First-principles data

| Crystal | Symmetry | Theory | Average volume per atom [Å^3/atom] |
|---|---|---|---|
| cubic BaZn intermetallic | Pm3̄m, no. 221 | r2SCAN | 34.0 |